DFT results

According to PBEsol, RbLuTe2 (space group R-3m) has an elastic Debye temperature of 177.2 K.
According to PET-OMAD-S (machine-learned potential), SnSi3O8 (space group Immm) has an elastic Debye temperature of 856.9 K.
At the r2SCAN level, bct Sn (space group I4/mmm) shows an elastic Debye temperature of 95.99 K. In experiments on Sn (phase not stated), the Debye temperature is 200 K (metallic tin).
According to PBEsol, Ti (space group P6/mmm) has an elastic Debye temperature of 473.3 K. Experiment gives Ti (α, A3, P63/mmc) a Debye temperature of 415 K.